Compound  Symmetry  Case  Method  Result
Sr2PdNi3Sn4  P-4m2  neutral Sn vacancy (site 2 of 3), 30-atom cell  SOGGA11  density of electronic states g(E) within roughly 0.4 eV on either side of the Fermi level 0.699 states/eV per atom
ordered NbPdSi0.5Ge0.5  Pmn2_1  -  PET-OMat-S (machine-learned potential)  bulk modulus 183 GPa